First-principles data

With DFT-r2SCAN, we obtain for AlBBe (P3̄m1) a shear modulus μ of 121 GPa and a tensile modulus of 282 GPa.